KCuMgSiS4 in Pc, (010) surface by r2SCAN -> ionization potential 5.12 eV
ZnBe3V2 in P63/mmc, no. 194, (10-13) slab by PBEsol -> surface energy σ 2.81 J m⁻²
Ba3Sc2IrO9 in Immm by r2SCAN -> ΔHf -2.85 eV/atom
Mo3Tc2Si3 in I4/m, spin-orbit: if heavy by anisotropic Eliashberg theory in r²SCAN -> anisotropic Migdal–Eliashberg critical temperature Tc (r²SCAN, SOC-corrected where applicable) 16.1 K
LiMgScWN4 in Pc by r2SCAN -> bulk modulus B0 115 GPa
Zn2Lu3Ca2N5 in I4/mmm, no. 139 by r2SCAN -> imaginary part of the interband dielectric function averaged over 800–2500 nm 7.8, average 700–1350 nm optical absorption per particle volume for a small spherical nanoparticle in water 17.4 μm² per μm³, average 400–700 nm optical absorption per particle volume for a small spherical nanoparticle in water 13.5 μm² per μm³
Hf2PrF11 in Ibam, no. 72 by r2SCAN (remark: 4f moments left out) -> magnetization M 0.00 μ_B/atom
SnMg6Ca3GeSi3 in P63, no. 173 by r2SCAN -> magnetization M 0.00 μ_B/atom